Computed values

At the r2SCAN ΔSCF on r2SCAN+rVV10 geometries level, an F atom (in C4F5; bonded to C; F-C 1.37 Å) of reacted hexafluorobutadiene (split into C4F5 (on Mg and O) and F (on Mg)) on bare MgO(100) (coverage 0.71 per nm²) (remark: its lab check passed, but had no case like this; other products may be lower) shows a core-level F 1s binding energy (from the vacuum level of the adsorbate-free surface, calibrated to one measured line) of 691.26 eV.
At the r2SCAN ΔSCF on r2SCAN+rVV10 geometries level, an F atom (in C5HF6O2, which has no bond to the surface; bonded to C; one of 6 alike) of reacted hexafluoroacetylacetone (enol) (split into C5HF6O2 (with no bond to the surface) and H (on O)) on OH/H₂O-terminated GaN(0001) (3:1, one adsorbate on each top Ga atom) (at a coverage of 0.95/nm²) (remark: its lab check passed, but had no case like this; the slab has an unscreened polarization field; the surface is metastable, as it has a lower form; the slab's own field lowers the top's lines by roughly 0.2 eV against the substrate's; other products may be lower) shows a core-level F 1s binding energy (from the vacuum level of the adsorbate-free surface, calibrated to one measured line) of 692.90 eV.
At the RPBE ΔSCF on r2SCAN+rVV10 geometries level, an F atom (bonded to C, and to Mo of the surface; one of 2 alike) of intact adsorbed CF2 on bare Mo(110) slab (at a coverage of 0.89/nm²) (remark: its lab check passed, but had no case like this; at best metastable, as a reacted form is lower) shows a core-level F 1s binding energy (from the Fermi level, calibrated to one measured line) of 686.01 eV.
At the PBEsol ΔSCF on HSE06+D3(BJ) geometries level, an added F atom (bonded to 2 Hf at 2.08 to 2.13 Å with an angle of 105°; 1.4 Å into the amorphous HfO2 from the interface) at an O dangling bond (backed by two Hf) with F in place of the O (charge 0; 1.4 Å into the amorphous HfO2 from the interface) in a stack of amorphous HfO2 on monolayer WSe2 (remark: atoms' shifts narrowly missed their lab check; one small model of the interface) shows a core-level F 1s binding energy (from the valence band maximum of monolayer WSe2, calibrated to one measured line) of 685.04 eV.
According to HSE06 ΔSCF on r2SCAN+rVV10 geometries, an F atom (in a molecule with no bond to the surface; bonded to C; one of 8 alike) of intact adsorbed octafluorocyclobutane on amorphous Al₂O₃ surface at a coverage of 7.2 OH per nm² (at a coverage of 0.90/nm²) (remark: its lab check passed, but had no case like this; one small patch, and a learned potential made the glass; the surface is metastable, as it has a lower form; a bond of the surface opens) has a core-level F 1s binding energy (from the vacuum level of the adsorbate-free surface, calibrated to one measured line) of 693.42 eV.
At the PBEsol ΔSCF on r2SCAN+rVV10 geometries level, an F atom (in F5W; bonded to W, and to Ru of the surface; one of 2 alike) of the adsorbed product of the step WF6 → WF5* + F* on (2×2)-O/Ru(0001) (0.25 ML, hcp hollow) (at a coverage of 0.99/nm²) (remark: its lab check passed, but had no case like this; the product may have lower forms) shows a core-level F 1s binding energy (from the Fermi level, calibrated to one measured line) of 684.70 eV.
At the HSE06 ΔSCF level, an added F atom (bonded to 1 H at 0.94 Å; 2.2 Å into the amorphous SiO2 from the interface at the Si face (0001) of 4H-SiC) at a regular C-C bond with added 2 F (charge +1; spin moment 1 μB; 0.1 Å into the 4H-SiC from the interface at the Si face (0001) of 4H-SiC) in a stack of SiO2 on the polar faces of 4H-SiC (model 4) (remark: atoms' shifts narrowly missed their lab check; one small model of the interface; the mean of any spin-split line; the passivant doesn't stay bonded at the defect; a bond of the stack has broken; the named bond stays whole, and another breaks) shows a core-level F 1s binding energy (from the valence band maximum of 4H-SiC, calibrated to one measured line) of 684.63 eV.
According to PBEsol ΔSCF on r2SCAN+rVV10 geometries, an F atom (bonded to B; one of 3 alike) of intact adsorbed BF3 on Si(100)-(2×1), with one NH2 and one H on each dimer, and every NH2 on the same side of the row (coverage 0.85 per nm²) (remark: its lab check passed, but had no case like this) has a core-level F 1s binding energy (from the vacuum level of the adsorbate-free surface, calibrated to one measured line) of 690.01 eV.
At the r2SCAN ΔSCF on r2SCAN+rVV10 geometries level, an F atom (bonded to 2 Ga of the surface) of reacted SF6 (split into F3S (with no bond to the surface) and 3 × F (on Ga)) on clean GaAs(110) (at a coverage of 0.74/nm²) (remark: its lab check passed, but had no case like this; other products may be lower) shows a core-level F 1s binding energy (from the vacuum level of the adsorbate-free surface, calibrated to one measured line) of 689.62 eV.
At the HSE06 ΔSCF on r2SCAN+rVV10 geometries level, an F atom (bonded to C, and to Hf of the surface) of intact adsorbed hexafluoroacetylacetone (enol) on (001) facet of monoclinic-phase HfO₂, fluorinated to 7.6 bridging F per nm² (at a coverage of 0.95/nm²) (remark: its lab check passed, but had no case like this; one of several forms of this termination; the surface is metastable, as it has a lower form; at best metastable, as a reacted form is lower) shows a core-level F 1s binding energy (from the vacuum level of the adsorbate-free surface, calibrated to one measured line) of 694.10 eV.
According to PBEsol ΔSCF on HSE06 geometries, an added F atom (bonded to 2 In at 2.13 to 2.32 Å and 1 Ga at 2.17 Å; 2.8 Å into the amorphous In3GaZn2O8 from the interface) at an O vacancy with added F (charge +1; 2.8 Å into the amorphous In3GaZn2O8 from the interface) in a stack of amorphous HfO2 on amorphous In3GaZn2O8 (remark: atoms' shifts narrowly missed their lab check; one small model of the interface) has a core-level F 1s binding energy (from the valence band maximum of amorphous In3GaZn2O8, calibrated to one measured line) of 683.93 eV.
According to r2SCAN ΔSCF on r2SCAN+rVV10 geometries, an F atom (in F3S; bonded to S) of reacted SF4 (split into F3S (on O and Zr) and F (on Zr)) on bare monoclinic ZrO2(-111) (coverage 0.75 per nm²) (remark: its lab check passed, but had no case like this; other products may be lower) has a core-level F 1s binding energy (from the vacuum level of the adsorbate-free surface, calibrated to one measured line) of 692.70 eV.
According to r2SCAN ΔSCF on r2SCAN+rVV10 geometries, an F atom (bonded to Ti of the surface; one of 2 alike) of reacted F2 (split into 2 × F (on Ti)) on hydroxylated anatase TiO₂(001) surface (4.7 terminal OH/nm²) (at a coverage of 0.78/nm²) (remark: its lab check passed, but had no case like this; the real surface's full reconstruction is left out; other products may be lower) has a core-level F 1s binding energy (from the vacuum level of the adsorbate-free surface, calibrated to one measured line) of 689.65 eV.
According to r2SCAN ΔSCF on HSE06 geometries, an added F atom (bonded to 1 Al at 1.91 Å and 1 Hf at 2.12 Å with an angle of 139°; 0.1 Å into the amorphous Al2O3 from the interface) at an O vacancy with added F (charge +1; 0.1 Å into the amorphous Al2O3 from the interface) in a stack of amorphous Al₂O₃ capped with amorphous HfO₂ (remark: atoms' shifts narrowly missed their lab check; one small model of the interface; includes a wider rearrangement of the stack; atoms move off their sites) has a core-level F 1s binding energy (on a scale that puts the mean O 1s line of the amorphous Al2O3 at 531 eV, calibrated to one measured line of each element) of 685.23 eV.
According to r2SCAN ΔSCF on r2SCAN+rVV10 geometries, an F atom (bonded to 3 La of the surface; F-surface La 2.38 to 2.55 Å) of reacted NF3 (split into NO (with O from the slab, on La and O) and 3 × F (on La)) on bare hexagonal La₂O₃(0001) surface (at a coverage of 0.83/nm²) (remark: its lab check passed, but had no case like this; other products may be lower; a little less sure, as it converged slowly) has a core-level F 1s binding energy (from the vacuum level of the adsorbate-free surface, calibrated to one measured line) of 689.14 eV.